Calculated properties

LaLiZn₂Al (#44) by r2SCAN+D3(BJ) → DOS near EF (about ±0.2 eV) 0.701 states/eV per atom
La₂Rh₃Pt (#166) by HISS+SOC → DOS near EF (about ±0.2 eV) 0.456 states/eV per atom
Ta₂Si (#140), uniaxially strained by -1.2% along [100] by rSCAN → DOS near EF (about ±0.2 eV) 0.506 states/eV per atom, strain-induced change in total energy 1.826 meV atom⁻¹, tension-positive uniaxial stress -2.924 GPa
Sr₂IrZn (#38) by SCAN → DOS near EF (about ±0.2 eV) 0.445 states/eV per atom, mean Fermi speed 4.561 10⁵ m/s
Mg₃ScAg₄ (#123) by HSE06 → DOS near EF (about ±0.2 eV) 0.371 states/eV per atom
Li₂Cd₂PBi (#160) by r2SCAN → DOS near EF (about ±0.2 eV) 0.025 states/eV per atom
AlZn (I41/amd) by r2SCAN → DOS near EF (about ±0.2 eV) 0.288 states/eV per atom, mean Fermi speed 15.85 10⁵ m/s, ħω_p (directional average) 11.65 eV, Drude ħω_p (ab-plane component) 11.87 eV, c-axis unscreened plasma energy 11.19 eV, direction-averaged ρλ 6.162 10⁻¹⁶ Ω m²
TaMn₄Ru (#216), biaxially strained by +2% in the (111) plane, cell otherwise fixed by HISS → DOS near EF (about ±0.2 eV) 0.487 states/eV per atom, strain-induced change in total energy 19.38 meV atom⁻¹, ⟨σ∥⟩ (tension positive) 12.15 GPa